DFT results

1. Hf$_{5}$Ru$_{4}$Co (space group P4/mmm), (101) face, 6.3 Å thick film: r2SCAN+rVV10 near-Fermi-level density of states (DOS, window half-width ≈ 0.2 eV) 0.557 states/eV per atom
2. AuGa (space group P6$_{3}$/mmc): DFT-PBEsol near-Fermi-level density of states (DOS, window half-width ≈ 0.2 eV) 0.333 states/eV per atom, mean Fermi velocity ⟨v$_{F}$⟩ 10.65 10⁵ m/s